DFT results

Within r2SCAN, NaAlS<sub>2</sub> [#166] is found to have a density of 2.65 g/cm³, an energy above competing phases of 41 meV/atom and a cohesive energy of 4.02 eV/atom.

VO (vanadium monoxide) [#38] was studied in r2SCAN, where its calculated least direct gap equals 1.49 eV.

HfSe<sub>2</sub>S<sub>3</sub> [#11] was studied in HSE06, where its calculated band gap equals 0.0 eV.

Within r2SCAN+rVV10, MnIrP [#129] is found to have a calculated band gap of 0.0 eV.

KNi<sub>2</sub>As<sub>2</sub> [#139] was studied in r2SCAN, where its volume equals 20 Å³/atom.

Within r2SCAN, SrMg<sub>2</sub>Hf<sub>3</sub>N<sub>6</sub> [#164] is found to have an energy of formation of -1.6 eV/atom.

Within r2SCAN+rVV10, Tl<sub>3</sub>PbF<sub>5</sub> [#129] is found to have a density of 8.42 g/cm³, an energy above competing phases of 17 meV/atom and a cohesive energy of 3.73 eV/atom.

TaBeBC [P4/nmm] was studied in PBE, where its energy of formation equals -0.2 eV/atom.

Within HSE06, RbCdAs [P4/nmm] is found to have a calculated least direct gap of 0.89 eV.

Tl<sub>2</sub>Cu<sub>3</sub>Pd<sub>2</sub>PtO<sub>8</sub> [#15] was studied in a study of an altermagnet's splitting in HSE06 (with r2SCAN+rVV10's k-mesh correction) (remark: from a coarse k-mesh), where its mean altermagnetic splitting in HSE06 equals 0.112 eV.

Within r2SCAN+U, FeOCl (iron oxychloride) [#25] is found to have a largest atomic moment of 3.56 μB, a magnetisation of 0.00 T and a lead of parallel spins over the best other order of -299.5 meV per magnetic atom.

Within an independent-particle absorption spectrum (r2SCAN+rVV10, shifted to HSE06's gap), BaPb(CO<sub>3</sub>)<sub>2</sub> [#6] (gap: HSE06, wavelength: 589, thickness: 500) is found to have a calculated height of the onset of absorption above the band gap of 0.74 eV, a spread of the onset of absorption between polarisations of 0.21 eV, an absorption coefficient at 589 nm of 0.00 per μm, a limiting solar efficiency of a film 500 nm thick of 0.0 % and a Abbe number of 41.4.

Cs<sub>3</sub>Ca<sub>2</sub>Br<sub>4</sub>Cl<sub>3</sub> [#139] was studied in r2SCAN, where its calculated band gap equals 5.3 eV.

LiMgF3 [R3c] was studied in the Bethe-Salpeter equation (on r2SCAN's bands), where its binding energy of the lowest singlet exciton by the Bethe-Salpeter equation equals 1.829 eV, its height of the first bright exciton above the lowest singlet equals 0.000 meV, its total oscillator strength of the first bright exciton equals 4.82 per nm³ and its best-polarised oscillator strength of the first bright exciton equals 14.4 per nm³.

Within r2SCAN+U+rVV10, LiCoVO<sub>4</sub> (lithium cobalt vanadate) [#74] is found to have a calculated band gap of 2.3 eV.

BaAgP [#109] was studied in PBEsol, where its density equals 6.13 g/cm³.

ZrNi<sub>2</sub>Be<sub>2</sub>Si [#189] was studied in r2SCAN, where its shear modulus equals 81 GPa and its Young's modulus equals 209 GPa.

Within PBEsol, W<sub>3</sub>MnB<sub>4</sub> [#44] is found to have a volume of 10 Å³/atom.

MnRuOCl4 [C2/c] was studied in r2SCAN+U, where its volume equals 21 Å³/atom.

Within r2SCAN, cubic barium fluoride [#225] is found to have a density of 4.90 g/cm³ and an energy above competing phases of -847 meV/atom. Experiment gives it a density of 4.893 g/cm³ (CaF2 type).

ZrCo<sub>4</sub>Pt [#216] was studied in r2SCAN, where its volume equals 13 Å³/atom.

TlSbF4 [Cmc21] was studied in r2SCAN+rVV10, where its density equals 5.63 g/cm³, its energy above competing phases equals 62 meV/atom and its cohesive energy equals 3.75 eV/atom.

TlTiCl3 [C2/m] was studied in r2SCAN+U+rVV10, where its calculated band gap equals 1.9 eV.

Within an optimally tuned hybrid (PBE-based), Cs<sub>2</sub>NaInF<sub>6</sub> [#225] is found to have a tuned share of exact exchange at short range of 39.6 % and a spread of the Wannier function that it's tuned on of 5.15 Å².

TiB4CO6 [F-43m] was studied in r2SCAN, where its net moment equals 0.0 μB/atom.

Within r2SCAN, CrMn<sub>3</sub>B<sub>2</sub> [#42] is found to have a shear modulus of 190 GPa and a Young's modulus of 446 GPa.

Within r2SCAN, potassium tetraiodopalladate(II) (K2PdI4) [P4/mmm] is found to have an energy of formation of -1.1 eV/atom.

MnBrCl<sub>2</sub> [#71] was studied in r2SCAN+U, where its density equals 3.29 g/cm³, its energy above competing phases equals 163 meV/atom and its states at Fermi level equals 0.47 per eV per atom.

CdPdCl<sub>6</sub> [#5] was studied in r2SCAN+rVV10, where its calculated least direct gap equals 1.57 eV.

P<sub>2</sub>NH<sub>3</sub>I<sub>4</sub> [#1] was studied in r2SCAN+D4, where its net moment equals 0.0 μB/atom.

Within r2SCAN, CoF<sub>4</sub> (cobalt tetrafluoride) [#64] is found to have a density of 3.61 g/cm³ and a cohesive energy of 3.37 eV/atom.

Within r2SCAN+U, LiFePdF<sub>6</sub> [#146] is found to have a volume of 12 Å³/atom.